Calculated properties

When Ba2 Ca1 Mn1 Se4 (P21/m) is calculated with r²SCAN, the maximum atomic magnetic moment μ_max is 4.17 μ_B, the saturation magnetization is 0.00 T and the E(lowest non-FM order) − E(FM) is -43 meV per magnetic atom.

We ran r²SCAN on CoSc2S4 (Fd-3m) and found that its maximum atomic magnetic moment μ_max is 2.41 μ_B, its saturation magnetization is 0.00 T and its E(lowest non-FM order) − E(FM) is -19 meV per magnetic atom.

When Ga2 Ti1 V5 (P42/mcm) is calculated with r²SCAN, the maximum atomic magnetic moment μ_max is 1.33 μ_B, the saturation magnetization is 0.00 T, the absolute value of the spin polarization at EF is 0.00 % and the E(lowest non-FM order) − E(FM) is -54 meV per magnetic atom.

We ran r²SCAN on As1 Co1 Mn1 (F-43m) and found that its maximum atomic magnetic moment μ_max is 3.45 μ_B, its saturation magnetization is 0.82 T, its absolute value of the spin polarization at EF is 98 % and its E(lowest non-FM order) − E(FM) is 106 meV per magnetic atom.

When Al2 Ge2 K3 Mn5 O18 (P1) is calculated with r2SCAN+rVV10, the maximum atomic magnetic moment μ_max is 3.16 μ_B, the saturation magnetization is 0.00 T and the E(lowest non-FM order) − E(FM) is -22 meV per magnetic atom.

When NbV2Se2 (P-3) is calculated with r2SCAN+rVV10, the maximum atomic magnetic moment μ_max is 1.72 μ_B, the saturation magnetization is 0.00 T, the absolute value of the spin polarization at EF is 0.00 % and the E(lowest non-FM order) − E(FM) is -95 meV per magnetic atom.

When V3AlN (Cmcm) is calculated with r²SCAN (remark: the magnetic order is undecided), the maximum atomic magnetic moment μ_max is 0.35 μ_B, the saturation magnetization is 0.00 T, the absolute value of the spin polarization at EF is 0.00 % and the E(lowest non-FM order) − E(FM) is -3 meV per magnetic atom.

We ran r2SCAN+U on Fe3 Ga1 O6 (P21/c) and found that its maximum atomic magnetic moment μ_max is 3.91 μ_B, its saturation magnetization is 0.00 T and its E(lowest non-FM order) − E(FM) is -237 meV per magnetic atom.

We ran r²SCAN on TiV3N4 (P63/mmc) (remark: the magnetic order is undecided) and found that its maximum atomic magnetic moment μ_max is 0.30 μ_B, its saturation magnetization is 0.11 T, its absolute value of the spin polarization at EF is 48 % and its E(lowest non-FM order) − E(FM) is 1 meV per magnetic atom.

When Al10 Co3 Fe7 (P2/m) is calculated with r²SCAN (remark: the magnetic order is undecided), the maximum atomic magnetic moment μ_max is 2.25 μ_B and the E(lowest non-FM order) − E(FM) is -9 meV per magnetic atom.

When Bi1 O3 V1 (P21/c) is calculated with r2SCAN+U, the maximum atomic magnetic moment μ_max is 1.53 μ_B and the E(lowest non-FM order) − E(FM) is -2 meV per magnetic atom.

We ran r²SCAN on Hf1 Mn2 (R-3m) and found that its maximum atomic magnetic moment μ_max is 2.87 μ_B, its saturation magnetization is 0.54 T, its absolute value of the spin polarization at EF is 33 % and its E(lowest non-FM order) − E(FM) is -107.8 meV per magnetic atom.

We ran r²SCAN on Co18 Ni1 Os1 Y4 (Imm2) and found that its maximum atomic magnetic moment μ_max is 1.95 μ_B, its saturation magnetization is 1.07 T, its absolute value of the spin polarization at EF is 66 % and its E(lowest non-FM order) − E(FM) is 50 meV per magnetic atom.

We ran r2SCAN+U on Cu4Mn3FeIn8O20 (Pmm2) and found that its maximum atomic magnetic moment μ_max is 3.79 μ_B, its saturation magnetization is 0.00 T and its E(lowest non-FM order) − E(FM) is -129 meV per magnetic atom.

When Au1 Fe1 Pd6 (P4/mmm) is calculated with r²SCAN, the maximum atomic magnetic moment μ_max is 3.56 μ_B, the saturation magnetization is 0.52 T, the absolute value of the spin polarization at EF is 58 % and the E(lowest non-FM order) − E(FM) is 25 meV per magnetic atom.

We ran r²SCAN on Hf2V3FeC2 (P4mm) and found that its maximum atomic magnetic moment μ_max is 2.09 μ_B, its saturation magnetization is 0.00 T and its absolute value of the spin polarization at EF is 0.00 %.

When Fe7 Ni1 Sc1 Ta3 (P3m1) is calculated with r²SCAN, the maximum atomic magnetic moment μ_max is 2.61 μ_B, the saturation magnetization is 1.05 T, the absolute value of the spin polarization at EF is 4 % and the E(lowest non-FM order) − E(FM) is 8 meV per magnetic atom.

We ran r²SCAN on H1 Mn2 O8 Rh3 (Cm) (remark: the magnetic order is undecided) and found that its maximum atomic magnetic moment μ_max is 3.01 μ_B, its saturation magnetization is 0.00 T and its E(lowest non-FM order) − E(FM) is -150 meV per magnetic atom.

We ran r²SCAN on Ba3 Ir1 O5 (P4bm) (remark: the magnetic order is undecided) and found that its maximum atomic magnetic moment μ_max is 1.14 μ_B, its saturation magnetization is 0.00 T and its E(lowest non-FM order) − E(FM) is 0.0 meV per magnetic atom.

We ran r²SCAN on C10 Ca3 Cr1 Fe4 Lu2 (Amm2) and found that its maximum atomic magnetic moment μ_max is 2.19 μ_B, its saturation magnetization is 0.44 T, its absolute value of the spin polarization at EF is 11 % and its E(lowest non-FM order) − E(FM) is 5 meV per magnetic atom.

We ran r2SCAN+U on HfV2O5 (Cc) and found that its maximum atomic magnetic moment μ_max is 1.50 μ_B, its saturation magnetization is 0.11 T and its E(lowest non-FM order) − E(FM) is -8 meV per magnetic atom.

We ran r²SCAN on Ni2CoS6 (Pbca) and found that its maximum atomic magnetic moment μ_max is 1.27 μ_B, its saturation magnetization is 0.00 T, its absolute value of the spin polarization at EF is 0.00 % and its E(lowest non-FM order) − E(FM) is -38 meV per magnetic atom.

We ran r²SCAN on C1 Ta3 Ti1 (P2/m) (remark: the magnetic order is undecided) and found that its maximum atomic magnetic moment μ_max is 0.08 μ_B, its saturation magnetization is 0.02 T, its absolute value of the spin polarization at EF is 5 % and its E(lowest non-FM order) − E(FM) is 0.0 meV per magnetic atom.

When Cu2 O6 Ru1 (P321) is calculated with r²SCAN, the maximum atomic magnetic moment μ_max is 0.74 μ_B, the saturation magnetization is 0.07 T and the absolute value of the spin polarization at EF is 3 %.